Simulation summary

With r2SCAN+rVV10, we obtain for an individual nickel atom adsorbed on the (111) surface of rhodium under an equibiaxial compressive strain of 3% (remark: not checked against measurements; functionals disagree on its spin; the slab's magnetism may be an artefact) a hopping barrier along the easiest diffusion direction of 0.183 eV.

Calculations on the 12 Zn atoms in amorphous InZnO_x (In/Zn = 5/1) (defect-free, quenched sample 6) with LAK on r2SCAN geometries (remark: such values missed their lab check; a learned potential made the glass) yield an overall mean magnitude of the ⁶⁷Zn NMR quadrupolar coupling C_Q of 21.7 MHz and a mean absolute ⁶⁷Zn quadrupolar coupling constant C_Q over the 10 sites coordinated by 4 O atoms of 22.5 MHz.

With optB86b-vdW on r2SCAN geometries, we obtain for W_{i} in hexagonal dipalladium silicide in P-62m, #189 (remark: not checked against measurements; a lower, disordered structure isn't counted; it pushes an atom of Pd off its site) a solution energy of W relative to bulk W of 2.79 eV.

With DFT-r2SCAN, we obtain for a free-standing [100] nanowire (d = 2.05 nm) of cubic columbium in Im-3m, #229 (60 atoms per repeat, 300 K, current along the wire, by projection on atomic spheres) (remark: the k-mesh may miscount a channel) a fraction of the ballistic conductance carried by undercoordinated atoms of 45.0 %.

With r2SCAN+rVV10 with HSE06 band edges, we obtain for O_{S} in triclinic ordered GeSe0.75S0.25 in P-1, #2 (an ordered alloy, with the pure elements as reservoirs) (remark: not checked against measurements) a defect formation energy E^f for a mid-gap Fermi level of -1.12 eV and a preferred defect charge q with the electron chemical potential at mid-gap of 0.00 e.

Calculations on the reaction PH* → P* + H* (decomposition of an adsorbed fragment; the group's H moves to a surface Ge atom that is two bonds from its site) bridging the two atoms of one dimer (Ge and Ge) on otherwise clean Ge(001)-2×1 (2.56 nm² cell) with transition-state theory on rev-vdW-DF2//r2SCAN+rVV10 (remark: r2SCAN+rVV10 missed its lab check on barriers; other bonds change too; the surface rearranged as it relaxed) yield a log10 of the rate constant in s⁻¹ at 300 °C of 4.4, a log10 of the rate constant in s⁻¹ at 400 °C of 5.7 and a log10 of the rate constant in s⁻¹ at 500 °C of 6.6.

Calculations on an N atom (in C4H13N2OTi; bonded to 2 C and Ti, and to Ta of the surface) of the adsorbed product of the step O-Ti(NMe2)3* + H2O → O-Ti(NMe2)2(OH)* + HNMe2 (earlier: Ti(NMe2)4 binds at O-H and loses NMe2 as HNMe2) on amorphous Ta2O5 with 4.7 OH groups/nm² (coverage 0.79 per nm²) with r2SCAN+rVV10 (remark: one small patch, and a learned potential made the glass; the surface is metastable, as it has a lower form; the product may have lower forms) yield a d_min(N–C) of 1.47 Å, a d_max(N–C) of 1.48 Å, a r(N-Ti) of 2.15 Å, a N–Ta bond length to the surface of 2.26 Å and a height above the topmost non-hydrogen atom of the adsorbate-free surface of -1.7 Å.

With r2SCAN-D4//ωB97X-D3(BJ), we obtain for the gas-phase dissociation SnMe3(NiPr2) → SnMe2(NiPr2) + CH3 (remark: not checked against measurements) a BDE at 0 K of 2.46 eV.

With optB88-vdW//rev-vdW-DF2, we obtain for the reaction CH3CHCH2* → CH3CHCH* + H* on Al/Ru-terminated RuAl(110) (remark: the same calculation in rev-vdW-DF2 missed its lab check) an activation energy (Ea) relative to the adsorbed reactant state of 0.29 eV and a transition-state energy relative to the gas-phase reactant of -0.98 eV.

With RPBE, we obtain for Al at the coincidence-site interface formed by Ru(0001) and WC-structure TaN(0001) with N termination (one solute atom per 1.01 nm², matched at 16:13 surface cells, rotated by 13.9°, TaN strained by 2.2% and 2.2%) (remark: the same calculation in r2SCAN missed its lab check; an idealized interface, with no sites tried inside the TaN; the fracture surfaces are metastable) a change in Griffith work of interfacial separation per solute atom (Rice-Wang, negative if embrittling), solute on the ruthenium fracture surface of -0.01 eV.

Calculations on (0001) cleavage with V replacing Ru atoms at the fracture plane in hexagonal elemental ruthenium in P6_3/mmc, #194 (3.95 V per nm² or 1 per 4 primitive cells of the plane, neutral cell, cut between atomic planes 2.13 Å apart) with r2SCAN+rVV10 on r2SCAN geometries (remark: not checked against measurements; r2SCAN probably overstates the clean faces' magnetism) yield a change in unrelaxed cleavage energy per V atom with respect to the pristine crystal of 0.05 eV, an ideal cleavage strength (rigid separation, estimated at the opening where the r2SCAN stress peaks) of 42.0 GPa and a relative change in peak traction compared with the pure crystal, estimated at the r2SCAN peak opening of 0.1 %.

Calculations on atomic H on PtSi(011), Si termination, axis convention b < a < c, precovered by 15.8 Si per nm² (1.58 nm² cell) with optB88-vdW//rev-vdW-DF2 (remark: the same calculation in rev-vdW-DF2 missed its lab check on clean surfaces; the surface itself rearranges; the layer rearranges into a lower form than its reference; an adsorbed state may be short-lived; the search may have missed a lower arrangement of the layer) yield an E_f [reference species: H2(g)] of -0.77 eV and a shift in adsorption energy vs. the clean surface (positive if weaker) of -0.14 eV.

Calculations on substitutional N on the O site in amorphous Ga-Zn-O (Ga:Zn = 5:1) (mean over sites) with HISS (remark: a learned potential made the glass; not checked against measurements, and a related check on crystals missed) yield a (+1/−1) level's depth below the conduction band minimum of 2.02 eV and a (+1/−1) level relative to the valence band maximum of 2.38 eV.

With HSE06 on r2SCAN geometries, we obtain for bulk ZnO (P63mc) in which germanium occupies 2.78% of the zinc positions (impurity density 1.2×10²¹ cm⁻³) (periodic array of neutral dopants, at the undoped r2SCAN lattice, site symmetry 3m, no spin-orbit coupling) (remark: not checked against measurements; another form is close in energy, and other methods may prefer it) a relative band velocity at EF (doped/undoped, with the dopant-array band-folding correction) of 1.04, an unfolded spectral weight at the Fermi wave vector kF of 91 %, a Ge character of the band at the Fermi surface of 3.8 % and a projected weight of the undoped band on the atom to be replaced, at the Fermi surface of 1.2 %.

With DFT-r2SCAN, we obtain for Be_{N} in orthorhombic molybdenum mononitride in Pnma, #62 (remark: not checked against measurements; the perfect host can distort, which makes this less sure) a solution energy of Be relative to bulk Be and N2 of 3.28 eV.

With harmonic transition-state theory on RPBE//rev-vdW-DF2, we obtain for NiCl2_ads + BH2_ads → NiCl_ads + BH2Cl_ads over Ni(111) (remark: only an estimate, as no saddle converged) a base-10 logarithm of the per-site forward rate constant in s⁻¹ at 200 °C and unit coverages of 7.3, a base-10 logarithm of the per-site forward rate constant in s⁻¹ at 300 °C and unit coverages of 8.1, a base-10 logarithm of the per-site forward rate constant in s⁻¹ at 400 °C and unit coverages of 8.7 and a common logarithm of the rate constant of the back reaction in s⁻¹ per site, at 300 °C and unit coverages of 12.1.

With DFT-r2SCAN, we obtain for Hg_{Ge} in rutile germanium(IV) oxide (net spin 0 μB at charge +2 and 1 μB at charge +1) (remark: a lower electronic state was found; one charge would lose its carrier to a band; such values missed their lab check) a reorganisation energy λ for q = +2, starting at the q = +1 equilibrium geometry of 0.47 eV, a SHR in charge state +2, from the geometry of charge state +1 of 6.4, an effective mode energy in charge state +2, one-dimensional +2/+1 configuration coordinate of 52 meV, a reorganisation energy λ for q = +1, starting at the q = +2 equilibrium geometry of 0.66 eV, a SHR in charge state +1, from the geometry of charge state +2 of 9.3 and an effective mode energy in charge state +1, one-dimensional +2/+1 configuration coordinate of 59 meV.

With DFT-HSE06, we obtain for As_{O} in cubic scandium sesquioxide in Ia-3, #206 (remark: the carriers may be the host's own; a charge may not be stable; a further charge may be stable; not checked against measurements) a highest thermodynamically stable charge state of 7 e.

Calculations on N on O's site near the interface of amorphous SiO2 on amorphous InGaZnO4 (5.5 Å into the amorphous SiO2 from interface 1, at a site bonded to 2 Si) with HISS (remark: one site in one model; a metastable level in HSE06; not converged with the cell's size; the same calculation in HSE06 missed its lab check) yield an Et − Ev (+2/+1), a-InGaZnO4 of 2.25 eV.

Calculations on an MFM capacitor at V = 0 (film: Pca21 ZrO2 (001), both electrodes: VN (111) with V termination) (8 cation planes thick, rock-salt VN strained to fit the film, abrupt single-domain model, polarization counted from cubic fluorite) with PBEsol on r2SCAN+rVV10 geometries (remark: the same calculation in r2SCAN+rVV10 missed its lab check; the electrode is strained by up to 5.0%; includes any change in the interface's bonding) yield a ferroelectric modulation of the electron barrier height (polarisation away from minus towards the electrode) of -0.37 eV.

With HSE06 on r2SCAN geometries, we obtain for Sb-doped rutile GeO2 (P42/mnm) with 6.25% of the Ge sites substituted (2.2×10²¹ cm⁻³) (periodic array of neutral dopants, at the undoped r2SCAN lattice, no spin-orbit coupling) (remark: this method missed its lab check) an optical effective mass for E ∥ c (pure host, rigid bands, equal electron count) of 0.464 m0 and an optical mass tensor component normal to c for undoped host bands rigidly filled to the same electron density of 0.572 m0.

With DFT-r2SCAN, we obtain for Zn2SnO4 (P4122) with 1.56% of the O atoms replaced by F (7.7×10²⁰ cm⁻³) (periodic array of neutral dopants, site beside 3 Zn and 1 Sn, at the undoped r2SCAN lattice, site symmetry 1, no spin-orbit coupling) (remark: the same calculation in HSE06 missed its lab check; another form is close in energy, and other methods may prefer it) a calculated doping-induced band gap change between the host-like band edges of -0.049 eV.

With DFT-HSE06, we obtain for N on O's site near the interface of SiO2 on Si(001) (5.5 Å into the amorphous SiO2 from interface 2, at a site bonded to 2 Si) (remark: one site in one model; shallow levels aren't counted) a ground-state charge state in the p-type limit (EF at the Si VBM) of 0.00 e and an equilibrium charge state at EF = EC in Si of -1 e.

With DFT-HSE06, we obtain for Cu on Ga's site near the interface of amorphous Al2O3 on amorphous InGaZnO4 (0.5 Å into the amorphous InGaZnO4 from interface 2, at a site bonded to 5 O) (remark: one site in one model; shallow levels aren't counted) a preferred charge state for a Fermi level at the valence band top of amorphous InGaZnO4 of 0.00 e and a most stable charge state when EF lies at the CBM of a-InGaZnO4 of -1 e.

Calculations on a C atom (in C5CrO5; bonded to O and Cr; C-O 1.14 Å, C-Cr 1.93 Å; one of 4 alike) of the adsorbed product of the step Cr(CO)6 → Cr(CO)5* + CO on hydroxylated monoclinic HfO2(-111) surface (2.3 terminal OH/nm², 2.3 bridging OH/nm²) (coverage 0.76 per nm²) with PBEsol ΔSCF on r2SCAN+rVV10 geometries (remark: not checked against measurements; the product may have lower forms; less sure, as electrons probably drifted into a level that the hole pulls down) yield a C 1s core-level shift (CLS) from the C with O and Cr as bonded neighbors in an isolated Cr(CO)6 molecule of -1.24 eV.

With LAK on r2SCAN geometries, we obtain for an O atom (bonded to 1 In and 2 Ga; 3.22 Å from the defect) at interstitial H (charge -1; as H on metal; nearest metals In at 1.8 Å, Ga at 2.9 Å, Ga at 3.0 Å, Ga at 3.2 Å and Ga at 3.3 Å) in amorphous InGaO_x (In/Ga = 1/1) (remark: such values missed their lab check; a learned potential made the glass; usually not the lowest form at this charge) a ¹⁷O NMR quadrupolar coupling parameter C_Q of -5.67 MHz.

Calculations on interstitial Pt in Pb2ZrTiO6 in R3m with r2SCAN with HSE06 band edges (remark: a lower state may be missing; spin-orbit coupling matters here, and is left out; less sure for a partly filled d or f shell; a charge may not be stable; an unsure finite-size correction; the host's gap is unsure) yield a (+5/+4) level relative to the valence band maximum of 0.18 eV and a (+5/+4) level's depth below the conduction band minimum of 3.70 eV.

Calculations on Ir on Ti's site in tetragonal PbTiO3 in P4mm (in the growth that favours it most, with chemical potentials relative to the elements of 0 eV for Ir and -7.22 eV for Ti) with r2SCAN with HSE06 band edges (remark: not checked against measurements) yield a defect formation energy E^f for a mid-gap Fermi level of 1.38 eV.

Calculations on the reaction MoOF4* → MoF4* + O* on Mo(110) precovered with 10.7 NH per nm² (1.12 nm² cell) with harmonic transition-state theory on r2SCAN+rVV10//rev-vdW-DF2 (remark: the same calculation in rev-vdW-DF2 missed its lab check on clean surfaces' barriers; the barrier may be too high, as the path starts above the reactants' lowest state; the layer rearranges into a higher form than its reference, and a lower one may exist; no saddle, and the path may rise further; may be too fast, as any rise to the separated fragments isn't counted) yield a log10 of the forward rate coefficient in s⁻¹ at 200 °C of 3.3, a log10 of the forward rate coefficient in s⁻¹ at 300 °C of 4.9, a log10 of the forward rate coefficient in s⁻¹ at 400 °C of 6.1 and a decadic logarithm of the reactive sticking coefficient at 300 °C in the absence of blocking by the layer of 0.0.

With r2SCAN+rVV10, we obtain for vacancy-compensated Be-doped Pca2₁ HfO2, Be on 3.12% of cation sites and vacancies on 1.56% of O sites ((001) film at 0% biaxial strain, one quasi-random Hf31BeO63 cell, uniform polarization reversal through the tetragonal structure) (remark: this method missed its lab check; the tetragonal structure is distorted; real films switch at far lower fields) an intrinsic Ec from the steepest slope of the path (forward) of 12.8 MV/cm and an intrinsic coercive field from max. dE/dP along the path, backward switching of 13.5 MV/cm.

With DFT-HSE06, we obtain for Be_{i} in elemental silicon-I (charge +1, spin 1/2, about D3d symmetry, nucleus: Si with 4 Si at 2.35 to 2.36 Å, 5.92 Å from the atom with the most spin, mean of 2 alike) a Voronoi atomic spin population ρ of 0.007 electrons, a s-orbital spin population in the atom's PAW sphere of 0.001 electrons and a spin-up minus spin-down p occupation in the atom's PAW sphere of 0.002 electrons.

Calculations on an In atom (neighbours O at 2.05, 2.06, 2.07 and 2.11 Å; nearest metal In at 3.32 Å; 2.23 Å from the defect) at an O vacancy (charge +2; the missing O was bonded to 3 In; nearest metals In at 2.1 Å, In at 2.2 Å, In at 2.5 Å, In at 3.4 Å and In at 3.8 Å) in In2O3 (amorphous) with LAK ΔSCF on r2SCAN geometries (remark: not checked against measurements; a learned potential made the glass; without the cell's charged background, about 0.2 eV higher per unit of positive charge) yield an In 3d binding energy relative to the average for indium in the defect-free film of 0.66 eV.